Computed values

When an O atom (neighbours Ga at 1.85 Å (which has 3 O), Zn at 2.02 Å (4 O), In at 2.03 Å (4 O); 3.4 Å from the defect) at an O vacancy (charge +1; the missing O was bonded to 2 In, 1 Ga and 1 Zn; nearest metals Ga at 1.8 Å, Zn at 2.3 Å, In at 2.4 Å, In at 3.1 Å and Ga at 3.7 Å) in amorphous InGaZnO4 of low density (5.24 g/cm³) is calculated with DFT-r2SCAN (remark: not checked against measurements; a learned potential made the glass; this form is never the stable one in HSE06), the ¹⁷O a_iso is -67.3 MHz, the ¹⁷O hyperfine coupling Axx (smallest-magnitude principal value) is -58.4 MHz, the ¹⁷O hyperfine coupling Ayy (intermediate-magnitude principal value) is -59.7 MHz and the ¹⁷O HFC tensor principal value of greatest magnitude is -83.8 MHz. When an O atom (neighbours Ga at 1.94 Å (which has 5 O), Ga at 1.97 Å (3 O), Zn at 1.99 Å (4 O), Zn at 2.15 Å (5 O); 2.97 Å from the defect) at an O vacancy (charge +1; the missing O was bonded to 1 In and 2 Ga; nearest metals Ga at 1.7 Å, In at 2.0 Å, Ga at 2.4 Å, Zn at 2.7 Å and Ga at 3.6 Å) in a-In–Ga–Zn–O with cation ratio In:Ga:Zn = 1:2:1 is calculated with DFT-r2SCAN (remark: not checked against measurements; a learned potential made the glass; this form is never the stable one in HSE06), the ¹⁷O a_iso is -34.1 MHz, the ¹⁷O hyperfine coupling Axx (smallest-magnitude principal value) is -24.2 MHz, the ¹⁷O hyperfine coupling Ayy (intermediate-magnitude principal value) is -24.4 MHz and the ¹⁷O HFC tensor principal value of greatest magnitude is -53.7 MHz. We ran HSE06 on r2SCAN geometries on an O atom (neighbours Zn at 1.93 Å (which has 3 O), Zn at 1.97 Å (4 O), Zn at 2.02 Å (4 O), Zn at 2.16 Å (4 O); 5.0 Å from the defect) at an O vacancy holding one H (charge 0; as H on metal; the missing O was bonded to 1 Ga and 3 Zn; nearest metals Ga at 1.8 Å, Zn at 2.0 Å, Zn at 2.0 Å, Zn at 2.6 Å and In at 3.3 Å) in a-In–Ga–Zn–O with cation ratio In:Ga:Zn = 1:3:6 (remark: not checked against measurements; a learned potential made the glass; this form is never the stable one in HSE06) and found that its ¹⁷O a_iso is -60.0 MHz, its ¹⁷O hyperfine coupling Axx (smallest-magnitude principal value) is -48.6 MHz, its ¹⁷O hyperfine coupling Ayy (intermediate-magnitude principal value) is -48.7 MHz and its ¹⁷O HFC tensor principal value of greatest magnitude is -82.8 MHz.